Compound  System  Functional  Remark  ALD window lower temperature limit, 50–400 °C scan [°C]
thermal ALD of Ir on Ir(211) using CpIr(COD) and N₂H₄  doses: 10 Pa for 2 s then 100 Pa for 10 s, with 5 s purges, cod: 1,5-cyclooctadiene  a mean-field microkinetic model on RPBE//rev-vdW-DF2 (worse than guessing on published processes)  this model missed its lab check; every site acts as a step edge in the model; the precursor already loosens a ligand as it lands; the model has no sink for the precursor's carbon, so any that stays limits growth  275